Ga at the Σ3 (111)[1-10] symmetric tilt grain boundary in fcc Cu (one solute atom per 0.66 nm²) was studied in PBEsol (remark: the same calculation in r2SCAN missed its lab check), where its energy change on moving the solute from a substitutional site in bulk Cu to the most stable segregation site equals 0.00 eV.